## VIr2Co (space group No. 123), titanium on the vanadium site (Ti_{V}), substitution level 1/8
MACE-MPA-0 (machine-learned potential) results
substitutional energy: -0.8 eV

## B4 MgSe, calcium on the magnesium site (CaMg), substitution level 1/18
r²SCAN results
lattice parameter a: 4.252 Å
c: 6.831 Å
average bond length at the dopant site (4 nearest neighbors): 2.791 Å
change in average atomic volume: 1.657 %

## CsRbTeF6 (space group No. 143), neutral fluorine self-interstitial (F_{i}), 27 atoms per supercell
DD-RSH-CAM results
computed energy of the lowest unoccupied state relative to the highest occupied state: 4.603 eV
total magnetic moment per cell: 1 Bohr magnetons
max. atomic spin moment ms: 0.282 Bohr magnetons

## VNi3 (space group No. 59), (100) slab, 4.0 Å thin film
LDA results
E_vac − EF: 5.2 eV

## Ba2Pt3ZnSi4 (space group No. 115), neutral silicon self-interstitial (Si_{i}), 30 atoms per supercell, pure elements as reference
PET-OMAD-S (machine-learned potential) results
ΔEf: 1.1 eV

## Er4Co4B3C (space group No. 69)
PBEsol+DMFT results
largest paramagnetic-state d-shell local moment at long times: 0.767 Bohr magnetons
largest unscreened (instantaneous) d-shell local moment: 1.541 Bohr magnetons
quasiparticle mass renormalisation: 2.594

## AuO (space group P21/c), S substituting for O, 1 in 16
HSE06 results
lattice parameter a: 5.930 Å
b-axis length: 3.899 Å
c: 5.642 Å
average bond length at the dopant site (3 nearest neighbors): 2.251 Å
change in average atomic volume: 2.262 %

## Ta2Mo2Se5Te3 (space group P1)
rev-vdW-DF2 results
near-Fermi-level density of states (DOS, window half-width ≈ 0.4 eV): 0.433 states/eV per atom

## SrScAgTe2Se (space group No. 36)
PET-OMat-S+D3(BJ) (machine-learned potential) results
K0: 45 GPa

## MgCu5 (space group No. 12), (100) slab, 11.6 Å thin film
r2SCAN+rVV10 results
specific surface energy: 2.0 J m-2

## Mg3Y3Rh2Zn (space group No. 189), (10-10) slab, 12.8 Å thin film
SOGGA results
computed electronic band gap: 0.0 eV

## Li4MoO5 (space group No. 2), phosphorus on the oxygen site (PO) (site 2 of 5), substitution level 1/20
r2SCAN+D3(BJ)-ATM results
computed largest energy gap near the Fermi level: 0.929 eV
computed energy of the lowest unoccupied state relative to the highest occupied state: 0.732 eV

## MgNi2P2 (space group I4/mmm), (100) surface, 5.7 Å film
HSE06 results
near-Fermi-level density of states (DOS, window half-width ≈ 0.2 eV): 0.282 states/eV per atom

## α-TeO2 (space group No. 92), lithium on the tellurium site (LiTe), 6.25% Li doping
PBEsol results
total magnetic moment per cell: 1 Bohr magnetons
max. atomic spin moment ms: 0.148 Bohr magnetons

## CsOsF6 (space group No. 166)
AM05 results
net magnetic moment μ: 0.4 μ_B/atom

## Sc2CF2 (space group No. 164), silicon on the carbon site (SiC), 25% Si doping
r2SCAN+D3(BJ)-ATM results
computed largest energy gap near the Fermi level: 0.483 eV
computed energy of the lowest unoccupied state relative to the highest occupied state: 0.483 eV